DFT results

Ba₂CuSbO₆ (I4/mmm, #139) | r²SCAN | perceptual lightness L* 63 | color coordinate a* -9 | colour coordinate b* 42 | CIE 1976 a,b chroma 43
BaRh₆SiSb₃ (P6̄m2, #187) | r²SCAN | perceptual lightness L* 78 | color coordinate a* -1 | colour coordinate b* 0.00 | CIE 1976 a,b chroma 1